α-cristobalite SiO2(101) with 4.9 single silanols per nm², C atom (in a molecule with no bond to the surface; bonded to 2 H, C and S) of intact adsorbed BuSH, coverage 0.61 per nm² by HSE06 ΔSCF on r²SCAN+rVV10 geometries (remark: its lab check passed, but had no case like this) => C 1s core-level binding energy (CLBE, from the surface's pre-adsorption vacuum level, aligned to one measured peak) 291.02 eV
monoclinic InGaZnO₄ (P2/m), oxygen–gallium divacancy (V(O)–V(Ga)), ordered cation distribution, stable (not metastable) configuration for each charge state by DD-r²SCAN (remark: not checked against measurements) => relaxation volume (charge state -1, electron reservoir at the VBM) 3.1 Å^3, relaxation volume of the defect with charge -1, electron chemical potential at the CBM -0.5 Å^3, sensitivity of the defect formation energy to biaxial tensile strain in the (001) plane, charge state -1, electron chemical potential at the VBM -180 meV/%, dE_f/dε (uniaxial stress ∥ [100], tensile ε > 0, q = -1, EF = E_VBM) -42 meV/%
In-Ga-Zn oxide (amorphous, 2:1:1 metal atomic ratio), O atom (bonded to 2 In and 1 Ga; 3.13 Å from the defect) at an O vacancy (charge 0; the missing O was bonded to 1 In and 2 Ga; nearest metals In at 1.5 Å, Ga at 1.7 Å, Ga at 2.8 Å, Zn at 3.2 Å and Zn at 3.3 Å) by LAK on r²SCAN geometries (remark: such values missed their lab check; a learned potential made the glass) => electric quadrupole coupling constant C_Q of the O-17 nucleus 5.45 MHz
the gas-phase reaction AlBr → Al + Br by RPBE//PBE0-D3(BJ) (remark: not checked against measurements) => molar enthalpy of reaction at 298 K 412.9 kJ/mol
dissociative electron capture by LaO to give La + O⁻ in the gas phase by B2GP-PLYP-D3(BJ)//ωB97X-D3(BJ) (remark: not checked against measurements; includes a large, rough spin-orbit shift; spin-contaminated; an atom's spin-orbit lowering may be too small) => thermodynamic energy threshold E_thr at 0 K 6.47 eV
(2×1)-reconstructed Si(001) with all other surface sites left bare, band of the Ge-H stretch of GeH bonded to Ge and two Si (one mode per cell) at the reacting site before the step Cl* + H* → HCl(g) (at the two atoms of one dimer (Ge-Cl and Ge-H)), cell covering 2.4 square nanometres by PBEsol (remark: not checked against measurements; rough, from few k-points) => in-plane infrared intensity Ix + Iy per cell 45 km/mol
bimolecular gas-phase abstraction step SiH₃ + TiI₄ → SiH₃I + TiI₃ by ωB97X-D3(BJ) => r(Ti–I) of the reacting bond in the first reactant 2.49 Å, Mayer bond order of the reacting Ti-I bond in the first reactant 1.33, Hirshfeld partial charge on the Ti atom of the first reactant 0.17 e
Hf on the Zr sublattice at the 180° domain boundary on (100) in polar orthorhombic ZrO₂ (Pca2_1, No. 29), wall without tetragonal-mode reversal or polar-layer shift, moving with O kept inside its cation tetrahedron, one q = 0 defect per 51 Å² of wall, located at (0, 0, 0) in the non-polar parent cell by r²SCAN+rVV10 (remark: not checked against measurements; depends on the cell's width) => intrinsic domain-wall motion barrier (no defect) for the same wall area 0.171 eV
SiF₃I* dissociation to SiF₃* + I* over the hexagonal MoSi₂(101̄1) surface with Si termination by r²SCAN+rVV10//rev-vdW-DF2 (remark: the same calculation in rev-vdW-DF2 missed its lab check) => activation energy (Ea) relative to the adsorbed reactant state 0.42 eV, saddle-point energy with respect to the gaseous reactant 0.04 eV
wurtzite AlN (P6₃mc), nitrogen-site germanium (Ge(N)), charge +2, spin 3/2, about C3v symmetry, nucleus: Al with 4 N at 1.85 to 1.94 Å and 1 Al at 2.61 Å, 4.63 Å from the atom with the most spin, mean of 3 alike by DD-PBE0 on HSE06 geometries => integrated spin magnetization in the atom's Voronoi volume 0.009 electrons
adlayer of Me-amd on Si-terminated NiSi2(111), 1.54 nm² cell, Me-amd: N,N'-dimethylacetamidinate by rev-vdW-DF2 (remark: at best metastable in rev-vdW-DF2; a forced packing, past saturation) => work function at a coverage of 4.6 per nm² 2.21 eV, mean Bader partial charge summed over each adsorbate, at 4.6 adsorbates per square nanometer -0.89 e
fluorinated wurtzite ZnO(10-10), with 11.9 F per nm², top Zn atom (originally bonded to 4 F and 1 O) carrying 1 CO, 1.34 nm² cell by r²SCAN+rVV10 (remark: the surface is metastable, as it has a lower form) => atomic charge of Zn from Bader analysis 1.45 e, total Bader charge of the ligands 0.06 e, Zn atom outward displacement 0.12 Å, length of the shortest bond between Zn and a surface atom 1.96 Å, number of surface bonds retained by the Zn atom 5
the gas-phase dissociation Ti(O)H → TiH + O by r²SCAN-D4//ωB97X-D3(BJ) (remark: not checked against measurements) => bond dissociation energy at 0 K 7.05 eV
a Si dangling bond (backed by two N and one O) near the interface of Si2N2O on Si(001), 3.5 Å into the amorphous Si2N2O from interface 1, total charge 0, reaction: Si-H + H2O → Si-OH + H2 by r²SCAN+rVV10 + transition-state theory with a kT/h prefactor (remark: one path at one site in one model; not checked against measurements) => log10 of the zero-point-energy-corrected forward reaction frequency in Hz (s⁻¹) at 125 °C -5.7, log10 of the zero-point-energy-corrected forward reaction frequency in Hz (s⁻¹) at 400 °C 2.1, log10 of the ZPE-corrected reverse rate constant in s⁻¹ at 125 °C -8.6, log10 of the ZPE-corrected reverse rate constant in s⁻¹ at 400 °C 0.4
the aqueous equilibrium [CeF5(H2O)2]⁻ + F⁻ ⇌ [CeF6]²⁻ + 2 H2O by PBE0-D3(BJ)/SMD//B3LYP-D4 with no outer waters (remark: the same calculation in ωB97M-V/SMD missed its lab check; the method's mean absolute error on like measurements is 8.8 log units) => binding constant expressed as log10 K at 25 °C 16.4
HCN on the Si-terminated IrSi(011) surface (axes b < a < c) by RPBE//rev-vdW-DF2 (remark: the same calculation in rev-vdW-DF2 missed its lab check) => Ead (negative = bound) -0.68 eV, formation energy (gas-phase references: CH₄, NH₃, H₂) 2.52 eV
Mo(CO)₃* dissociation into Mo(CO)₂* and CO* on Mo(321) by r²SCAN+rVV10//rev-vdW-DF2 (remark: the same calculation in rev-vdW-DF2 missed its lab check) => activation energy (Ea) relative to the adsorbed reactant state 0.44 eV
amorphous In-Zn oxide (In:Zn = 1:1), O atom (bonded to 2 In and 2 Zn; 3.82 Å from the defect) at interstitial H (charge +1; as a hydroxyl; nearest metals Zn at 2.5 Å, Zn at 2.6 Å, Zn at 2.6 Å, Zn at 2.7 Å and Zn at 2.7 Å) by HSE06 on r²SCAN geometries (remark: such values missed their lab check; a learned potential made the glass; the structure isn't a minimum in HSE06; includes a lasting rearrangement of the glass) => electric quadrupole coupling constant C_Q of the O-17 nucleus -2.05 MHz
the aqueous cleavage of the Ge-H bond of GeH(GeH3)2-H (a cluster model of germanium) by HF, 3 further explicit waters, etchant at 1 mol/L, direct path with no adduct by LC-ωPBE-D3(BJ)/SMD//B3LYP-D4 (remark: this method missed its lab check; ωB97M-V's barriers for Ge and SiGe are far above those from measured etch rates) => Gibbs free energy barrier at 25 °C (largest rise from the reactants or any preceding minimum) 147.9 kJ/mol, log10 k (Eyring, per bond, k in s⁻¹, 25 °C, 1 M etchant) -13.1
gadolinium- and silicon-doped Pca2_1 ZrO₂ with the two dopants on 12.5% and 6.25% of the cation sites respectively and 3.12% of the O sites vacant for charge compensation, zero stress, single Zr₂₆Gd₄Si₂O₆₂ SQS, homogeneous polarization switching via Pbcm, O ions crossing the cation planes by LDA (remark: the same calculation in r2SCAN+rVV10 missed its lab check; the polar phase is strongly distorted; real films switch at far lower fields) => intrinsic coercive field from max. dE/dP along the path, forward switching 18.2 MV/cm, ideal coercive field from the steepest point of the switching energy profile, backward 23.4 MV/cm
In-Ga-Zn oxide (amorphous, 1:1:2 metal atomic ratio), O atom (bonded to 1 In, 1 Ga and 2 Zn; 3.56 Å from the defect) at an O vacancy holding two H (charge +2; as one H on metal and a hydroxyl; the missing O was bonded to 2 In and 2 Zn; nearest metals In at 2.0 Å, Zn at 2.5 Å, In at 2.8 Å, Zn at 3.1 Å and Zn at 3.5 Å) by LAK on r²SCAN geometries (remark: such values missed their lab check; a learned potential made the glass) => electric quadrupole coupling constant C_Q of the O-17 nucleus -1.96 MHz
gaseous SiH3(NHMe), name: (methylamino)silane by binary-encounter-Bethe (BEB) theory on Hartree-Fock orbitals with an ωB97M-V threshold (remark: not checked against measurements) => total electron-impact ionization cross section at 10 eV 0.126 Å², total electron-impact ionization cross section at 12 eV 0.426 Å², total electron-impact ionization cross section at 15 eV 1.28 Å², total electron-impact ionization cross section at 20 eV 3.38 Å², total electron-impact ionization cross section at 30 eV 6.54 Å², total electron-impact ionization cross section at 50 eV 8.97 Å²
CH₄/graphene (one molecule, free-standing sheet, one C6 ring missing, 6 rim C replaced by N) by transition-state theory on rev-vdW-DF2 on r²SCAN+rVV10 geometries (remark: not checked against measurements; the molecule can also react with the sheet; rough, by a factor of ten or more; no tunnelling) => log₁₀ of the per-pore translocation rate in s⁻¹ from gas at 25 °C and 1 bar -17.6, log₁₀ of the per-pore translocation rate in s⁻¹ from gas at 400 °C and 1 bar -4.5
beta-Si₃N₄, vacancy–carbon defect pair (V(N)–C(Si)), charge -2, spin 1/2, on the N site with 3 Si at a mean 1.74 Å, about C1 symmetry, nucleus: Si with 4 N at 1.72 to 1.73 Å, 2.59 Å from the atom with the most spin by HSE06 (remark: the isotropic part lacks core polarization) => ²⁹Si principal hyperfine coupling constant (smallest in magnitude) -55.0 MHz, median-magnitude eigenvalue of A(²⁹Si) -55.2 MHz, ²⁹Si HF tensor principal value Aii (largest in magnitude) -66.0 MHz